GGA-PBEsol gives B2 AlIr [Pm-3m, no. 221] an atomic volume of 13.4 Å^3/atom.

PET-MAD-S 1.6+D3(BJ) (machine-learned potential) gives Al₄BSb₅ [Imm2, no. 44] an atomic volume of 26.5 Å^3/atom.

revTPSS predicts that Ga₆In₂P₆SbAs [P1, no. 1] has an atomic volume of 22.9 Å^3/atom.

GGA-PBEsol gives ZnCd2Sn3O6 [Cm] an atomic volume of 17.6 Å^3/atom.

GGA-PBEsol predicts that Al₃GaN₄ [Pmn2₁, no. 31] has an atomic volume of 10.7 Å^3/atom.

PBE+D3(BJ) predicts that SnTiSe₄ [P2/m, no. 10] has an atomic volume of 23.3 Å^3/atom.

MACE-MPA-0+D3(BJ) (machine-learned potential) gives Hg₄TeSO₈ [P2, no. 3] an atomic volume of 18.8 Å^3/atom.

GGA-PBEsol predicts that PdCo₃V₃TiSi₄ [Pm, no. 6] has an atomic volume of 12.4 Å^3/atom.